(001) intermetallic Ce4Pd3Bi8 surface (space group #115) by DFT (r2SCAN) (remark: on the Ce side of (001), next to Ce) => r2SCAN H2S* dissociation barrier 0.05 eV, dissociative chemisorption energy of H2S with fragments on neighbouring sites at the r²SCAN level -1.26 eV, transition-state (TS) energy for H2S splitting at the r2SCAN level -0.487 eV
barium palladium phosphide BaPd2P4 (space group #139), (211)-oriented surface by DFT (r2SCAN) (remark: on (211), S next to Ba, H to P) => r2SCAN H2S* dissociation barrier 0.38 eV, dissociative chemisorption energy of H2S with fragments on neighbouring sites at the r²SCAN level -0.13 eV, transition-state (TS) energy for H2S splitting at the r2SCAN level -0.106 eV